Calculated properties

MACE-MPA-0 (machine-learned potential) run on Ti2HfCN2 (space group P3m1) finished: VRH shear modulus G = 174.6 GPa, VRH-averaged elastic modulus E = 432.1 GPa, elastic tensor component C11 = 505.0 GPa, elastic tensor component C12 = 158.2 GPa, elastic tensor component C13 = 166.0 GPa, elastic tensor component C33 = 480.8 GPa